1. Si5CSn4 (space group R3m): PBEsol formation energy per atom 0.38 eV per atom
2. RhPt5Al4 intermetallic (space group P4/mmm): HSE06 formation energy per atom -0.91 eV per atom
3. barium lead telluride (Ba2PbTe3) (space group P-3m1): rSCAN (remark: doubtful: it includes the strain energy of another functional's geometry) formation energy per atom -1.51 eV per atom
4. platinum silicide (Pt2Si3) (space group P-3m1): HSE06 (remark: doubtful: it includes the strain energy of another functional's geometry) formation energy per atom -0.37 eV per atom